DFT results

Formula	Case	Method	Remark	Result
the aqueous oxidation of the Ge-Ge bond of GeH(GeH3)2-GeH3 (a cluster model of germanium) by H2O2 with HF	3 further explicit waters, etchant at 1 mol/L, its parts already together, one-step oxidation	ωB97M-V/C-PCM//B3LYP-D4	this method missed its lab check; probably too high, as this functional overestimates saddles with a long O-O bond	Gibbs energy of the transition state relative to the separated reactants (2 Ge-O bonds form, Ge-Ge breaks, O-O breaks and H transfer, 25 °C) 164.6 kJ/mol
BH2OC(CH3)(CHC(CH3)(O)) adsorbed on Ir(100)	-	optB88-vdW//rev-vdW-DF2	the same calculation in rev-vdW-DF2 missed its lab check; a bond is so stretched that an adsorbate may be little more than its pieces; a lower, chelated state may have been missed; some starts fell apart, so it may be short-lived	adsorption energy (negative if bound) -2.16 eV; formation energy (against BH3(g), H2O(g), CH4(g) and H2(g)) 1.31 eV
product complex of the gas-phase ligand exchange Ir(CH2CHCH2)(CO)3 + SiH3N(CH3)2 → Ir(N(CH3)2)(CO)3 + SiH3CH2CHCH2	singlet	ωB97X-D3(BJ)	-	Ir-C distance (bond that the reaction breaks) 2.16 Å; Ir-C Mayer bond order (bond that the reaction breaks) 1.25; Si-N distance (bond that the reaction breaks) 2.62 Å; Si-N Mayer bond order (bond that the reaction breaks) 0.12; Ir-N distance (bond that the reaction forms) 2.09 Å; Ir-N Mayer bond order (bond that the reaction forms) 0.55
polar o-Hf0.5Zr0.5O2 with 12.5% of the cations replaced by Ce	(111) film at 0% biaxial strain, one quasi-random Hf14Zr14Ce4O64 cell, uniform polarization reversal through the tetragonal structure	r2SCAN+rVV10	-	volume per cation site (at the transition state) 34.39 Å³; computed band gap (at the transition state) 2.5 eV